Simulation summary

| Crystal | System | Functional | Remark | Defect–domain-wall binding energy (positive = attractive) [eV] |
|---|---|---|---|---|
| N impurity replacing O at the 180° DW on (010) in the polar o-phase (Pca2_1) of Hf0.5Zr0.5O2 | with the tetragonal pattern kept and the polar layers in register, cations ordered in planes that alternate along c, at -1% biaxial strain across the polar axis, charge -1, defect at (0.25, 0.75, 0.25) of the non-polar parent's cell, 3-fold O site, one defect per 53 Å² of wall | LDA on r2SCAN+rVV10 geometries | not checked against measurements; the wall slides freely from some places; the wall is held partway through a step, so it depends on the defects' spacing; uncorrected for its images' field, which can attract the wall | 0.507 |
| a vacancy of Ba at the 180° domain wall on (100) in tetragonal BaTiO3 | with a and b clamped to SrTiO3, charge -2, defect at (0, 0, 0) of the non-polar parent's cell, one defect per 65 Å² of wall | PBEsol on r2SCAN+rVV10 geometries | not checked against measurements; uncorrected for its images' field, which can attract the wall | 0.012 |